Computed values

Sr3CaFe4O12 [P4/mmm], Zn replacing Fe, site fraction 1/8 | DFT-PBEsol | density of states N(E) averaged over approximately E_F ± 0.4 eV: 0.204 states/eV per atom | spin polarization near E_F: -26.49 % | total spin moment per cell: 23.43 μ_B | largest single-site spin moment (m_max): 2.705 μ_B
BeHg3S4 [I-42m], (100) surface, 11.2 Å film | DFT-r2SCAN | ionization potential: 6.5 eV
BeCdO2 [I-42d], (110) surface, 8.2 Å film | DFT-HSE06 | average nearest-neighbor distance: 1.733 Å | film thickness measured between the outermost atomic centers: 7.029 Å | shortest interatomic distance: 1.530 Å
ScTiCu4GaAl [P4/mmm], Sn replacing Al, site fraction 1/4 | DFT-PBEsol | density of states N(E) averaged over approximately E_F ± 0.4 eV: 0.324 states/eV per atom
Ti7Nb3, (100) film, about 13 Å thick (on the ordered crystal's own axes), with Ta for the outermost Ti | DFT-r2SCAN | density of states N(E) averaged over approximately E_F ± 0.2 eV: 1.445 states/eV per atom
Cd2Zn2S3Se [Fmm2], neutral S monovacancy (site 2 of 2), 32-atom supercell, referenced to the pure elements | PET-MAD-S 1.6 (machine-learned potential) | ΔE_f: 3.2 eV
Lu2Ge2O7 [C2/m], (110)-oriented surface, 10.7 Å thin film | vdW-DF2 (remark: doubtful: it includes the strain energy of another functional's geometry) | surface energy σ: 0.9 J m⁻²
YbOCl [C2/m] | HSE06+D3(BJ) (remark: 4f levels left out) | calculated E_gap: 6.0 eV